{"formula": "PdNi₅Fe", "sg": "Imm2", "xc": "SevenNet-0 (machine-learned potential)", "ΔHf [eV atom⁻¹]": 0.03}